Calculated properties

When the (001) face of Ba<sub>3</sub>Pd<sub>2</sub>Sb<sub>4</sub> (space group #12) (top layer Sb, then Ba) is calculated with r2SCAN+rVV10, the outer atoms move out from slab middle (Sb) is -0.04 Å.

When the (010) face of PbTiO<sub>3</sub> (space group #13) (top layer Pb, then 2 O and Ti) is calculated with r2SCAN meta-GGA, the outer atoms move out from slab middle (Pb) is -1.36 Å.

When the (111) face of Ba<sub>2</sub>Mn<sub>2</sub>As<sub>2</sub>O (space group #12) (top layer Mn, then Ba) is calculated with r2SCAN meta-GGA, the outer atoms move out from slab middle (Mn) is -0.29 Å.

When the (011) surface of ZnScRhO4 (space group Imma) (ending in half a plane of Sc over Zn) is calculated with r2SCAN meta-GGA, the outer atoms move out from slab middle (Sc) is -0.30 Å.

We ran r2SCAN meta-GGA on the (10-10) face of C40 TiSi<sub>2</sub> (space group #180) (top layer a half layer of Ti, then 2 Si) and found that its outer atoms move out from slab middle (Ti) is -0.24 Å.

We ran r2SCAN meta-GGA on the (102) face of Ca<sub>2</sub>B<sub>2</sub>O<sub>5</sub> (space group #19) (top layer O (out of CaBO<sub>2</sub>), then Ca (out of CaO), BO, O (out of CaO), CaBO (out of CaBO<sub>2</sub>) and CaO<sub>2</sub>) and found that its outer atoms move out from slab middle (O) is -0.09 Å.

When the (121) surface of Ca3GeO (space group Pnma) (ending in 4 Ca over Ca) is calculated with r2SCAN meta-GGA (remark: The ionisation energy lies outside the usual range, so it may be wrong), the outer atoms move out from slab middle (Ca) is -0.31 Å.

We ran r2SCAN+rVV10 on the (10-1) face of HfSe<sub>3</sub> (space group #11) (top layer a half layer of Se, then Hf, a half layer of Se and Se) and found that its outer atoms move out from slab middle (Se) is -0.04 Å.